{"compound": "monoclinic MnSb2Se4", "space_group": "C2/m", "method": "r2SCAN+rVV10", "maximum atomic magnetic moment μ_max [Bohr magnetons]": 4.36, "magnetic polarization J [T]": 0.00, "FM stabilisation energy against the most favourable competing order [meV per magnetic atom]": -13}
{"compound": "hexagonal Co5Ga", "space_group": "P-62m", "method": "DFT-r2SCAN", "maximum atomic magnetic moment μ_max [Bohr magnetons]": 1.88, "magnetic polarization J [T]": 1.51, "magnitude of the spin polarisation of the Fermi-level density of states [%]": 44, "FM stabilisation energy against the most favourable competing order [meV per magnetic atom]": 103}
{"compound": "Rb3Mo2Br9", "space_group": "P63/mmc", "method": "r2SCAN+U+rVV10", "maximum atomic magnetic moment μ_max [Bohr magnetons]": 2.22, "magnetic polarization J [T]": 0.00, "FM stabilisation energy against the most favourable competing order [meV per magnetic atom]": -43}
{"compound": "triclinic AlW3O8", "space_group": "P-1", "method": "r2SCAN+U", "maximum atomic magnetic moment μ_max [Bohr magnetons]": 0.77, "magnetic polarization J [T]": 0.00, "FM stabilisation energy against the most favourable competing order [meV per magnetic atom]": -74}
{"compound": "TmSc2Bi", "space_group": "P4/mmm", "method": "DFT-r2SCAN", "remark": "4f moments left out", "maximum atomic magnetic moment μ_max [Bohr magnetons]": 0.83, "magnetic polarization J [T]": 0.35, "magnitude of the spin polarisation of the Fermi-level density of states [%]": 30, "FM stabilisation energy against the most favourable competing order [meV per magnetic atom]": 35}
{"compound": "trigonal K3V3O8", "space_group": "P-3m1", "method": "DFT-r2SCAN", "maximum atomic magnetic moment μ_max [Bohr magnetons]": 1.41, "magnetic polarization J [T]": 0.00, "FM stabilisation energy against the most favourable competing order [meV per magnetic atom]": -10}
{"compound": "Fe4CoAl2", "space_group": "R-3m", "method": "DFT-r2SCAN", "maximum atomic magnetic moment μ_max [Bohr magnetons]": 2.80, "magnetic polarization J [T]": 1.54, "magnitude of the spin polarisation of the Fermi-level density of states [%]": 50, "FM stabilisation energy against the most favourable competing order [meV per magnetic atom]": 8}
{"compound": "rhombohedral Zn3Cr3O8", "space_group": "R-3m", "method": "r2SCAN+U", "maximum atomic magnetic moment μ_max [Bohr magnetons]": 2.28, "magnetic polarization J [T]": 0.64, "magnitude of the spin polarisation of the Fermi-level density of states [%]": 100, "FM stabilisation energy against the most favourable competing order [meV per magnetic atom]": 17}
{"compound": "monoclinic La2IrO6", "space_group": "P21/c", "method": "DFT-r2SCAN", "maximum atomic magnetic moment μ_max [Bohr magnetons]": 1.12, "magnetic polarization J [T]": 0.00, "FM stabilisation energy against the most favourable competing order [meV per magnetic atom]": -21}
{"compound": "Ce3VO6", "space_group": "R-3", "method": "r2SCAN+U", "maximum atomic magnetic moment μ_max [Bohr magnetons]": 2.22, "magnetic polarization J [T]": 0.39, "magnitude of the spin polarisation of the Fermi-level density of states [%]": 100, "FM stabilisation energy against the most favourable competing order [meV per magnetic atom]": 8}
{"compound": "tetragonal TiMnGa2", "space_group": "P4/mmm", "method": "DFT-r2SCAN", "remark": "the magnetic order is undecided", "maximum atomic magnetic moment μ_max [Bohr magnetons]": 3.48, "magnetic polarization J [T]": 0.65, "magnitude of the spin polarisation of the Fermi-level density of states [%]": 29, "FM stabilisation energy against the most favourable competing order [meV per magnetic atom]": 2}
{"compound": "CaPrCrO4", "space_group": "Cmc21", "method": "r2SCAN+U", "remark": "4f moments left out", "maximum atomic magnetic moment μ_max [Bohr magnetons]": 2.31, "magnetic polarization J [T]": 0.00, "FM stabilisation energy against the most favourable competing order [meV per magnetic atom]": -87}
{"compound": "orthorhombic Ba2LaMn3O7", "space_group": "Pmmm", "method": "DFT-r2SCAN", "remark": "the magnetic order is undecided", "maximum atomic magnetic moment μ_max [Bohr magnetons]": 3.65, "magnetic polarization J [T]": 0.00, "magnitude of the spin polarisation of the Fermi-level density of states [%]": 0.00, "FM stabilisation energy against the most favourable competing order [meV per magnetic atom]": -43}
{"compound": "Zr5MnSb2", "space_group": "I4/mcm", "method": "DFT-r2SCAN", "maximum atomic magnetic moment μ_max [Bohr magnetons]": 3.53, "magnetic polarization J [T]": 0.00, "magnitude of the spin polarisation of the Fermi-level density of states [%]": 0.00, "FM stabilisation energy against the most favourable competing order [meV per magnetic atom]": -39}
{"compound": "CaW2O6", "space_group": "Pnma", "method": "r2SCANh", "remark": "the magnetic order is undecided", "maximum atomic magnetic moment μ_max [Bohr magnetons]": 0.24, "magnetic polarization J [T]": 0.11, "FM stabilisation energy against the most favourable competing order [meV per magnetic atom]": 5}
{"compound": "monoclinic MgNiBr4", "space_group": "C2/m", "method": "r2SCAN+rVV10", "maximum atomic magnetic moment μ_max [Bohr magnetons]": 1.55, "magnetic polarization J [T]": 0.00, "FM stabilisation energy against the most favourable competing order [meV per magnetic atom]": -5}
{"compound": "tetragonal Y8Ge5Sb", "space_group": "I-4", "method": "DFT-r2SCAN", "remark": "the magnetic order is undecided", "maximum atomic magnetic moment μ_max [Bohr magnetons]": 0.06, "magnetic polarization J [T]": 0.02, "magnitude of the spin polarisation of the Fermi-level density of states [%]": 41}
{"compound": "tetragonal Ti4NiBi2", "space_group": "I4/mcm", "method": "DFT-r2SCAN", "maximum atomic magnetic moment μ_max [Bohr magnetons]": 0.50, "magnetic polarization J [T]": 0.00, "magnitude of the spin polarisation of the Fermi-level density of states [%]": 0.00, "FM stabilisation energy against the most favourable competing order [meV per magnetic atom]": -13}
{"compound": "rhombohedral BiMg2FeO6", "space_group": "R3", "method": "DFT-r2SCAN", "maximum atomic magnetic moment μ_max [Bohr magnetons]": 3.85, "magnetic polarization J [T]": 0.00, "FM stabilisation energy against the most favourable competing order [meV per magnetic atom]": -25}
{"compound": "cubic Zr6In2N", "space_group": "Fm-3m", "method": "DFT-r2SCAN", "remark": "the magnetic order is undecided", "maximum atomic magnetic moment μ_max [Bohr magnetons]": 0.06, "magnetic polarization J [T]": 0.06, "magnitude of the spin polarisation of the Fermi-level density of states [%]": 68, "FM stabilisation energy against the most favourable competing order [meV per magnetic atom]": 3}
{"compound": "rhombohedral Bi6RuO12", "space_group": "R-3", "method": "DFT-r2SCAN", "remark": "the magnetic order is undecided", "maximum atomic magnetic moment μ_max [Bohr magnetons]": 1.12, "magnetic polarization J [T]": 0.08, "magnitude of the spin polarisation of the Fermi-level density of states [%]": 100, "FM stabilisation energy against the most favourable competing order [meV per magnetic atom]": -6}
{"compound": "Ni15PtGe4", "space_group": "P4/mmm", "method": "DFT-r2SCAN", "remark": "the magnetic order is undecided", "maximum atomic magnetic moment μ_max [Bohr magnetons]": 0.64, "magnetic polarization J [T]": 0.22, "magnitude of the spin polarisation of the Fermi-level density of states [%]": 67, "FM stabilisation energy against the most favourable competing order [meV per magnetic atom]": 1}
{"compound": "monoclinic Ti2VO5", "space_group": "P21/m", "method": "r2SCAN+U", "remark": "the magnetic order is undecided", "maximum atomic magnetic moment μ_max [Bohr magnetons]": 1.50, "magnetic polarization J [T]": 0.00, "FM stabilisation energy against the most favourable competing order [meV per magnetic atom]": -0.1}
{"compound": "L12 YbPd3", "method": "DFT-r2SCAN", "remark": "the magnetic order is undecided", "maximum atomic magnetic moment μ_max [Bohr magnetons]": 0.61, "magnetic polarization J [T]": 0.11, "magnitude of the spin polarisation of the Fermi-level density of states [%]": 64, "FM stabilisation energy against the most favourable competing order [meV per magnetic atom]": -3}
{"compound": "triclinic Li2Cr2(PO4)3", "space_group": "P-1", "method": "r2SCAN+rVV10", "remark": "the magnetic order is undecided", "maximum atomic magnetic moment μ_max [Bohr magnetons]": 2.21, "magnetic polarization J [T]": 0.27, "FM stabilisation energy against the most favourable competing order [meV per magnetic atom]": 4}
{"compound": "trigonal Ca2GdO3", "space_group": "P-3m1", "method": "r2SCAN+rVV10", "maximum atomic magnetic moment μ_max [Bohr magnetons]": 6.95, "magnetic polarization J [T]": 0.00, "magnitude of the spin polarisation of the Fermi-level density of states [%]": 0.00, "FM stabilisation energy against the most favourable competing order [meV per magnetic atom]": -34}
{"compound": "rhombohedral LiMoN2", "space_group": "R3m", "method": "DFT-r2SCAN", "remark": "the magnetic order is undecided", "maximum atomic magnetic moment μ_max [Bohr magnetons]": 0.12, "magnetic polarization J [T]": 0.09, "magnitude of the spin polarisation of the Fermi-level density of states [%]": 32, "FM stabilisation energy against the most favourable competing order [meV per magnetic atom]": 2}
{"compound": "trigonal Mn2GeO6", "space_group": "P-31m", "method": "DFT-r2SCAN", "maximum atomic magnetic moment μ_max [Bohr magnetons]": 2.39, "magnetic polarization J [T]": 0.00, "FM stabilisation energy against the most favourable competing order [meV per magnetic atom]": -25}
{"compound": "rhombohedral MnFe8", "space_group": "R-3", "method": "DFT-r2SCAN", "remark": "the magnetic order is undecided", "maximum atomic magnetic moment μ_max [Bohr magnetons]": 3.44, "magnetic polarization J [T]": 2.66, "magnitude of the spin polarisation of the Fermi-level density of states [%]": 68, "FM stabilisation energy against the most favourable competing order [meV per magnetic atom]": 1}
{"compound": "Fe2CoGa", "space_group": "F-43m", "method": "OFR2", "maximum atomic magnetic moment μ_max [Bohr magnetons]": 2.57, "magnetic polarization J [T]": 1.38, "magnitude of the spin polarisation of the Fermi-level density of states [%]": 40, "FM stabilisation energy against the most favourable competing order [meV per magnetic atom]": 75, "observed": "Fe2CoGa (L2_1, Fm-3m): saturation moment per atom = 1.27 μB"}
{"compound": "monoclinic Ca2ScRuO6", "space_group": "P21/c", "method": "DFT-r2SCAN", "maximum atomic magnetic moment μ_max [Bohr magnetons]": 1.57, "magnetic polarization J [T]": 0.00, "FM stabilisation energy against the most favourable competing order [meV per magnetic atom]": -40}
{"compound": "trigonal TcFe5", "space_group": "P-3m1", "method": "DFT-r2SCAN", "maximum atomic magnetic moment μ_max [Bohr magnetons]": 2.83, "magnetic polarization J [T]": 0.00, "magnitude of the spin polarisation of the Fermi-level density of states [%]": 0.00, "FM stabilisation energy against the most favourable competing order [meV per magnetic atom]": -24}